DFT results

trigonal CaPbGe2Cl14 (P-31c) / vdW-DF-cx / computed energy band gap 1.9 eV
AcB4O6N (Pmn21) / DFT-r2SCAN / ΔHf -2.6 eV/atom
Si:Ga ([Ga] = 10^19.5 cm⁻³) grown at 700 °C / r2SCAN (remark: an upper limit) / log₁₀ of the concentration of compensating charges in cm⁻³ 12
monoclinic actinium uranium oxide AcUO4 (C2/m) / r2SCAN, with faces that PET-OMat relaxed and DFT didn't / formation energy ΔEf of a 5 nm nanocrystal, based on slabs optimized with a machine-learning force field alone -3.637 eV/atom